AuAgCs4PAs (No. 8); r2SCAN meta-GGA; mean distance from Ag to its 2 nearest neighbours 2.490 Å; mean distance from Au to its 2 nearest neighbours 2.458 Å